a-InGaO (In:Ga = 1:2), In atom (with a share of the trapped electrons; neighbours O at 2.13, 2.14, 2.22 and 2.25 Å; H at 2.33 Å; nearest metal Ga at 2.62 Å; 1.63 Å from the defect) at an O vacancy holding one H (charge -1; as H on metal; the missing O was bonded to 2 In and 1 Ga; nearest metals In at 1.6 Å, Ga at 1.8 Å, In at 2.5 Å, Ga at 3.1 Å and Ga at 3.3 Å); r2SCAN ΔSCF (remark: not checked against measurements; a learned potential made the glass; metals trap two of the electrons, and in HSE06 such forms are almost never as stable as charge +1; without the cell's charged background, about 0.2 eV higher per unit of positive charge); In 3d XPS binding energy shift vs. the mean over In atoms in the defect-free film: -0.52 eV
initially bare Ir(100), after adsorbing 20.4 O per nm², reaction 1/2 O2(g) → O(surface), 1.18 nm² cell; r2SCAN+rVV10 (remark: this method missed its lab check; a rebuilt layer, which a real surface needn't reach; r2SCAN+rVV10's magnetism here may be an artefact; this coverage is unstable against its neighbours, or a lower structure was missed); integral reaction energy at this coverage, averaged from zero coverage: -1.42 eV; mean reaction energy between 13.6 nm⁻² and this coverage: -0.71 eV
a-InZnO (In:Zn = 2:1), Zn atom (bonded to 4 O at 1.90 to 2.19 Å), melt-quench model no. 3, without defects; r2SCAN with semicore states (remark: such values missed their lab check; a learned potential made the glass); nuclear quadrupole coupling constant C_Q of ⁶⁷Zn: 30.7 MHz
PF$_2$* → PF* + F* on Rh(100); rev-vdW-DF2; transition-state F–P bond length for the bond being broken: 2.14 Å; modulus of the imaginary harmonic frequency of the transition structure on a rigid slab: 175 cm^-1; Q$_{ads}$^TS (Bader, net): -0.30 e; ZPE correction to the forward barrier: -0.02 eV
amorphous In-Ga-Zn-O (In:Ga:Zn = 1:3:2), Ga atom (bonded to 4 O at 1.85 to 1.88 Å), melt-quench model no. 6, without defects; LAK on r2SCAN geometries (remark: such values missed their lab check; a learned potential made the glass); NQCC C_Q for Ga-71: -11.4 MHz
(100) surface of molybdenum, initially bare, with 10.1 nitrogen atoms added per square nanometer, recoil ejection of Mo from the surface, outward normal kick of 7.634 eV, Mo site with 9 Mo-Mo and 4 Mo-N bonds to the surface, 0.25 Å down from the uppermost atom, 0.79 nm² surface cell at 0 K, one trajectory; r2SCAN molecular dynamics; magnetisation integrated within the Mo's atomic spheres at t = 176.58 fs: 4.54 μB; magnetisation integrated within the Mo's atomic spheres at t = 227.11 fs: 4.56 μB
SiH3(NMe2) adsorbed on α-cristobalite SiO2(101) with 4.9 OCH3 per nm², coverage 0.61 per nm², intact; RPBE-D3//r2SCAN+rVV10 (remark: not checked against measurements; at best metastable, as a reacted form is lower in r2SCAN+rVV10); adsorption energy, negative when adsorption is favourable: -0.36 eV
amorphous Al2SiO5, reaction Al-O + H2 → Al-H + H-O of one molecule with one Al-O bond, at one 1.7 Å bond picked for a low transition state and for a low product, with the attacked Al bonded to 4 O, and the leaving O to 2 Al at an angle of 126° to the bond; r2SCAN on r2SCAN+rVV10 geometries (remark: barely checked against measurements; a learned potential made the glass; other bonds change too; probably about 0.2 eV too low, to judge by coupled cluster on molecules; the search is unsure in glasses with a metal; the attacked bond doesn't fully break); E$_{TS}$ (vs. free gas + empty glass): 0.87 eV; energy barrier relative to the most stable pre-reaction complex at the bond: 0.80 eV
a-InGaZnO$_4$, O atom (bonded to 2 In, 1 Ga and 1 Zn; 3.65 Å from the defect) at an O vacancy with one H 2.3 Å away (charge -1; as H on metal; the missing O was bonded to 1 In and 2 Ga; the metals nearest to the vacant site are Ga at 1.5 Å, Zn at 1.6 Å, Zn at 2.3 Å, Ga at 2.5 Å and Ga at 3.0 Å); r2SCAN meta-GGA (remark: not checked against measurements; a learned potential made the glass; metals trap two of the electrons, and in HSE06 such forms are almost never as stable as charge +1; without the cell's charged background, about 0.2 eV higher per unit of positive charge; with the core hole its sign may differ); O 1s XPS binding energy shift (initial-state approximation) referenced to the mean of all O sites in the defect-free film: 0.06 eV; O 1s BE shift (initial state only, same atom, defective minus pristine): 0.10 eV
cubic indium sesquioxide, vanadium at an interstitial site, in the lowest-energy configuration along its migration path; DFT (PBEsol) (remark: the supercell may bias an open shell's anisotropy; a doubtful electronic state; not checked against measurements); minimum eigenvalue of the elastic dipole tensor P(q = +3), electron chemical potential at the VBM (positive for a defect that expands the host): 13.8 eV; intermediate principal double-force moment of the defect (elastic dipole, positive = expansive), charge +3, Fermi level at the top of the valence band: 15.3 eV; maximum eigenvalue of the elastic dipole tensor P$_{ij}$ for q = +3 and E$_F$ = E$_{VBM}$ (positive = expansive): 22.4 eV
2H-tungsten(IV) selenide, vacancy on the W sublattice, net magnetization 2 μB (q = 0), 3 μB (q = -1), metastable geometry for q = 0; HISS (remark: the spin is unsure; such values missed their lab check); vertical emission energy for radiative electron capture at charge state 0: 1.08 eV; vertical optical transition energy for electron ionization at q = -1: 1.25 eV; vertical PL energy, valence band hole captured by the defect at q = -1: 0.29 eV; vertical optical ionization energy, hole to the valence band, initial charge state 0: 0.46 eV
α-quartz germanium oxide, F atom occupying an O lattice site next to a Hf atom occupying a Ge lattice site, charge 0, spin 1/2, about C1 symmetry, nucleus: Ge with 3 O at 1.75 to 1.77 Å, with the most spin; HSE06 hybrid DFT (remark: this charge is never the stable one; the sign means little, as η is near 1); e²qQ/h of ⁷³Ge: 15.8 MHz; EFG asymmetry parameter η: 0.92
a-GaZnO (Ga:Zn = 2:1), O atom (of those within 4 Å) whose 1s level changes most at an O vacancy (charge +2); LAK with a full core hole on r2SCAN geometries (remark: such values missed their lab check; a learned potential made the glass; some sites include a lasting rearrangement of the glass); onset energy E$_{onset}$ of the O K absorption edge at 0.25 Mb (average of the 9 sites with a first coordination shell of 3 Ga, 1 eV broadening, calibrated against the measured ZnO peak): 532.63 eV; average O K-edge XAS onset for the 3 atoms with 3 Ga and 1 Zn nearest neighbors (σ$_{abs}$ = 0.25 Mb, 1 eV broadening, calibrated against the measured peak of ZnO): 532.53 eV; average O K-edge XAS onset for the 3 atoms with 1 Ga and 3 Zn nearest neighbors (σ$_{abs}$ = 0.25 Mb, 1 eV broadening, calibrated against the measured peak of ZnO): 532.11 eV; spectral center of mass of the oxygen K-edge XAS within 528–548 eV, after 1 eV broadening and alignment to the measured ZnO peak, mean over 34 sites: 538.63 eV; centre of gravity of the oxygen K-edge X-ray absorption from 528 to 548 eV, with 1 eV broadening and the energy scale set by the measured ZnO peak, smallest of 34 site values: 538.29 eV; centroid energy E$_c$ of the O K-edge X-ray absorption spectrum (integration window 528–548 eV, 1 eV broadening, measured ZnO peak as energy calibrant, largest value for 34 sites): 539.12 eV
F⁻-induced Sc–O bond scission in the Sc$_2$O$_3$ model cluster ScCl$_2$(H$_2$O)-OSc(OH)$_2$(H$_2$O) in water, explicit solvation by 3 further H2O, 1 mol dm⁻³ etchant, mechanism in which the metal first coordinates the new ligand; ωB97M-V/SMD//B3LYP-D4 (remark: this method missed its lab check; another path, with a much lower barrier, may be taken instead; the metal has fewer neighbors than in many solids, so may react far more easily than its film; the metal may hold too few waters; ωB97M-V's barriers on metals are below measured ones; forms with a further bridge, which can be much lower, were left out); gas-phase electronic term ΔE‡_gas of the Gibbs energy of activation at 25 °C: 3.1 kJ/mol; continuum solvation term of the activation Gibbs energy ΔG‡ at 25 °C: 55.2 kJ/mol; ΔZPE‡ at 25 °C: -8.3 kJ/mol; finite-temperature enthalpy correction to the Gibbs free energy barrier (without ZPVE) at 25 °C: -2.4 kJ/mol; entropy term (-TΔS) of the free energy barrier at 25 °C: 3.5 kJ/mol
Al(C$_2$H$_5$)F$_2$* → AlF$_2$* + C$_2$H$_5$* on Al-terminated NiAl(100); RPBE//rev-vdW-DF2 (remark: this method puts whole depositions too far uphill); surface reaction energy ΔE, each adsorbate in its own cell: 0.09 eV
cubic diamond (carbon), vanadium at a substitutional site, q = +1, V displaced from the lattice site after relaxation; HSE06 (partly with r2SCAN force constants) + T-matrix (remark: not checked against measurements; from a small supercell, whose images affect the defect strongly); lowest resonant phonon-scattering frequency, sharp or broad, from the scattering phase shifts: 9.2 THz